Computed values

r2SCAN gives Cd1 In1 Na2 (space group F-43m) an atomic volume of 24.0 Å^3/atom.
r2SCAN, for the best-conducting or the mean polarisation gives NiAs-type ScTe (space group P63/mmc) (remark: above a zero of ε1 at 2.05 eV that is too damped to count) a lowest plasmon excitation energy (polarization-averaged or polarized along the best-conducting direction) of 16.92 eV.
HSE06, with r2SCAN's spin-orbit correction gives Bi2 K2 Pd1 (space group Cmcm) a theoretical photodiode Eg of 0.60 eV.
r2SCAN+rVV10 gives Cd1 Cu2 Se2 Si1 Te2 (space group Fmm2) a mass per unit volume of 5.71 g/cc, an energy relative to competing phases of 32 meV per atom and an E_coh of 3.41 eV/atom.